Q: What does r2SCAN+rVV10//rev-vdW-DF2 give for *NH3 → *NH2 + *H on NH*-precovered Mo(110), 7.1 NH* nm⁻² (1.12 nm² cell) (remark: the same calculation in rev-vdW-DF2 missed its lab check on clean surfaces' barriers; the layer has a lower arrangement that the search missed; counts from the reactant's rearranged layer; the search may have missed a lower arrangement of the layer; any barrier to entering the layer is left out)?
A: The transition-state energy relative to the gas-phase reactant is -0.15 eV.

Q: What does optB88-vdW//rev-vdW-DF2 give for the reaction Ru(cymene)(chd)* → Ru(cymene)* + chd* on Ru(0001) precovered with 5.0 H per nm² (1.59 nm² cell, chd: 1,3-cyclohexadiene, cymene: p-cymene) (remark: the same calculation in rev-vdW-DF2 missed its lab check on clean surfaces' barriers; the search may have missed a lower arrangement of the layer; the path may rise further; any barrier to entering the layer is left out; only an estimate, as no saddle converged)?
A: The transition-state energy relative to the gas-phase reactant is -0.52 eV.

Q: What does optB88-vdW//rev-vdW-DF2 give for the reaction Rh(acac)(cod)* → Rh(CH3C(O)CHC(CH2)O)(cod)* + H* on Rh(111) precovered with 5.1 H per nm² (1.57 nm² cell, acac: acetylacetonate, cod: 1,5-cyclooctadiene) (remark: the same calculation in rev-vdW-DF2 missed its lab check on clean surfaces' barriers; any barrier to entering the layer is left out)?
A: The transition-state energy relative to the gas-phase reactant is -2.10 eV.